Simulation summary

When the (001) facet of CoPtGeSi (space group P21) (16.5 Å film) is calculated with GGA-PBEsol, the near-Fermi-level density of states (DOS, window half-width ≈ 0.2 eV) is 0.395 states/eV per atom.
We ran LDA (VWN) on the (0001) surface of Ru3Ga (space group P63/mmc) (4.3 Å film) and found that its near-Fermi-level density of states (DOS, window half-width ≈ 0.2 eV) is 1.162 states/eV per atom.
We ran r2SCAN+rVV10 on the (010) facet of TiTaO4 (space group Cmmm) (10.1 Å film) and found that its near-Fermi-level density of states (DOS, window half-width ≈ 0.2 eV) is 0.347 states/eV per atom, its spin polarization around the Fermi energy is 88.06 % and its maximum atom-resolved spin moment is 0.625 Bohr magnetons.
When the (100) facet of InBi (space group P4/nmm) (9.8 Å film) is calculated with DFT-LDA (remark: doubtful), the near-Fermi-level density of states (DOS, window half-width ≈ 0.2 eV) is 0.367 states/eV per atom.
We ran GGA-PBE on TiCu (space group Pnma) and found that its near-Fermi-level density of states (DOS, window half-width ≈ 0.2 eV) is 1.278 states/eV per atom.
We ran RPBE on a film, in (110) orientation, of W (about 11 Å thick, with Au for the outermost W) and found that its near-Fermi-level density of states (DOS, window half-width ≈ 0.2 eV) is 0.707 states/eV per atom.
When the (010) facet of Ga-I (11.5 Å film) is calculated with DFT-LDA (remark: doubtful), the near-Fermi-level density of states (DOS, window half-width ≈ 0.2 eV) is 0.550 states/eV per atom.
We ran r²SCAN on the (100) facet of β-SrSi2 (space group I41/amd) (4.4 Å film) (remark: doubtful) and found that its near-Fermi-level density of states (DOS, window half-width ≈ 0.2 eV) is 0.574 states/eV per atom.
When the (0001) facet of ordered Zr0.25Ti0.75 (space group P63/mmc) (9.4 Å film) is calculated with GGA-PBE, the near-Fermi-level density of states (DOS, window half-width ≈ 0.2 eV) is 1.605 states/eV per atom.
When ordered Ta0.5Nb0.5Se4 (space group P422) is calculated with DFT-LDA, the near-Fermi-level density of states (DOS, window half-width ≈ 0.2 eV) is 0.264 states/eV per atom.
When the (100) surface of ZrTiN (space group Pmn21) (6.3 Å film) is calculated with GGA-PBEsol, the near-Fermi-level density of states (DOS, window half-width ≈ 0.2 eV) is 1.007 states/eV per atom.
When a film, in (100) orientation, of NbWGe2Si2 (about 12 Å thick (on the ordered crystal's own axes), with Pt for the outermost Ge) is calculated with rev-vdW-DF2, the near-Fermi-level density of states (DOS, window half-width ≈ 0.2 eV) is 0.523 states/eV per atom.
When Hf3As2S3 (space group P-62m) is calculated with GGA-PBE, the near-Fermi-level density of states (DOS, window half-width ≈ 0.2 eV) is 0.153 states/eV per atom.
When Ga2NP (space group P3m1) is calculated with r2SCAN+D4, the near-Fermi-level density of states (DOS, window half-width ≈ 0.2 eV) is 0.061 states/eV per atom.
We ran revPBE on NbW2Mo (space group Cmm2) and found that its near-Fermi-level density of states (DOS, window half-width ≈ 0.2 eV) is 0.418 states/eV per atom and its average v_F is 7.274 10⁵ m/s.
We ran r²SCAN on the (0001) facet of HfNi3 (space group R-3m) (19.0 Å film) and found that its near-Fermi-level density of states (DOS, window half-width ≈ 0.2 eV) is 0.257 states/eV per atom.
When the (10-11) facet of CdAl4 (space group R-3m) (5.0 Å film) is calculated with GGA-PBEsol, the near-Fermi-level density of states (DOS, window half-width ≈ 0.2 eV) is 0.281 states/eV per atom.
We ran GGA-PBEsol on the (0001) facet of AuAg3 (space group P63/mmc) (11.8 Å film) (remark: doubtful) and found that its near-Fermi-level density of states (DOS, window half-width ≈ 0.2 eV) is 0.378 states/eV per atom.
We ran GGA-PBEsol on NbW2 (space group I4/mmm) and found that its near-Fermi-level density of states (DOS, window half-width ≈ 0.2 eV) is 0.396 states/eV per atom and its average v_F is 8.076 10⁵ m/s.
We ran DFT-LDA on GeIn2Te4 (space group R-3m) (remark: doubtful: the result may owe much to the strain of another method's geometry) and found that its near-Fermi-level density of states (DOS, window half-width ≈ 0.2 eV) is 0.252 states/eV per atom.
When the (110) facet of Li2PtSb (space group F-43m) (13.5 Å film) is calculated with r²SCAN, the near-Fermi-level density of states (DOS, window half-width ≈ 0.2 eV) is 0.327 states/eV per atom.
We ran r²SCAN on the (010) surface of TiMo (space group Cmmm) (11.7 Å film) and found that its near-Fermi-level density of states (DOS, window half-width ≈ 0.2 eV) is 1.102 states/eV per atom.
When a (110) film of MnCo2Si (about 8 Å thick) is calculated with r²SCAN, the near-Fermi-level density of states (DOS, window half-width ≈ 0.2 eV) is 0.467 states/eV per atom, the spin polarization around the Fermi energy is 27.76 % and the maximum atom-resolved spin moment is 3.594 Bohr magnetons.
When the (001) facet of Rh3Te4 (space group C2/m) (11.8 Å film) is calculated with GGA-PBEsol, the near-Fermi-level density of states (DOS, window half-width ≈ 0.2 eV) is 0.671 states/eV per atom.